Computed values

gas-phase reaction GeCl2(NMe3) → GeCl2 + NMe3
functional: a collision-limit estimate on ωB97M-V//PBE0-D3(BJ)
remark: not checked against measurements
upper bound on log10(k∞/s⁻¹) at 200 °C: 6.3
upper bound on log10(k∞/s⁻¹) at 300 °C: 8.4
upper bound on log10(k∞/s⁻¹) at 400 °C: 9.8

gas-phase reaction BCl(NMe2)2 → B(NMe2)2 + Cl
functional: a collision-limit estimate on ωB97M-V//PBE0-D3(BJ)
remark: not checked against measurements
upper bound on log10(k∞/s⁻¹) at 200 °C: -39.7
upper bound on log10(k∞/s⁻¹) at 300 °C: -29.7
upper bound on log10(k∞/s⁻¹) at 400 °C: -22.7

gas-phase reaction Co(CO)2(NO)(PH3) → Co(CO)2(NO) + PH3
functional: a collision-limit estimate on r²SCAN-D4//PBE0-D3(BJ)
remark: not checked against measurements; the functionals disagree widely; the program warned about an electronic state
upper bound on log10(k∞/s⁻¹) at 200 °C: 0.9
upper bound on log10(k∞/s⁻¹) at 300 °C: 3.9
upper bound on log10(k∞/s⁻¹) at 400 °C: 6.0

the gas-phase reaction ZrHCl3 → ZrHCl2 + Cl
functional: a collision-limit estimate on r²SCAN-D4//PBE0-D3(BJ)
remark: not checked against measurements
upper bound on log10(k∞/s⁻¹) at 200 °C: -37.9
upper bound on log10(k∞/s⁻¹) at 300 °C: -28.3
upper bound on log10(k∞/s⁻¹) at 400 °C: -21.5

the gas-phase reaction [Al(NCO)3]2 → 2 Al(NCO)3
functional: a collision-limit estimate on CCSD(T)//PBE0-D3(BJ)
remark: not checked against measurements
upper bound on log10(k∞/s⁻¹) at 200 °C: -2.0
upper bound on log10(k∞/s⁻¹) at 300 °C: 1.8
upper bound on log10(k∞/s⁻¹) at 400 °C: 4.5

gas-phase reaction W(tBu)F5 → WF5 + tBu
functional: a collision-limit estimate on r²SCAN-D4//PBE0-D3(BJ)
remark: not checked against measurements
upper bound on log10(k∞/s⁻¹) at 200 °C: 1.5
upper bound on log10(k∞/s⁻¹) at 300 °C: 4.9
upper bound on log10(k∞/s⁻¹) at 400 °C: 7.2

the gas-phase reaction Ir(EtCp)(CO)2 → Ir(CO)2 + EtCp
functional: a collision-limit estimate on CCSD(T)//PBE0-D3(BJ)
remark: not checked against measurements; spin-orbit coupling is treated only roughly
upper bound on log10(k∞/s⁻¹) at 200 °C: -24.7
upper bound on log10(k∞/s⁻¹) at 300 °C: -17.0
upper bound on log10(k∞/s⁻¹) at 400 °C: -11.5

gas-phase reaction Si(nBu)(NMe2)3 → Si(NMe2)3 + nBu
functional: a collision-limit estimate on PBE0-D3(BJ)
remark: not checked against measurements
upper bound on log10(k∞/s⁻¹) at 200 °C: -17.6
upper bound on log10(k∞/s⁻¹) at 300 °C: -10.8
upper bound on log10(k∞/s⁻¹) at 400 °C: -6.0